{"compound": "C", "space_group": "Fd-3m", "system": "W on C's site, charge +1, spin 1/2, about D2d symmetry, nucleus: C with 4 C at 1.50 to 1.56 Å, 2.61 Å from the atom with the most spin, mean of 8 alike", "method": "HSE06", "¹³C hyperfine tensor eigenvalue with the smallest absolute value [MHz]": 29.7, "¹³C hyperfine principal value A2 (intermediate in magnitude) [MHz]": 29.8, "¹³C hyperfine tensor eigenvalue with the largest absolute value [MHz]": 37.0, "part of the ¹³C hyperfine constant a_iso due to core-electron spin polarization [MHz]": -1.47}
{"compound": "4H-SiC", "space_group": "P63mc", "system": "Hg on Si's site, 4H polytype, charge -1, spin 1/2, on the hexagonal site of Si, about C1 symmetry, nucleus: C with 3 Si at 1.84 to 1.85 Å and 1 Hg at 2.22 Å, with the most spin", "method": "HSE06", "¹³C hyperfine tensor eigenvalue with the smallest absolute value [MHz]": -0.34, "¹³C hyperfine principal value A2 (intermediate in magnitude) [MHz]": -0.53, "¹³C hyperfine tensor eigenvalue with the largest absolute value [MHz]": 114, "part of the ¹³C hyperfine constant a_iso due to core-electron spin polarization [MHz]": -44.5}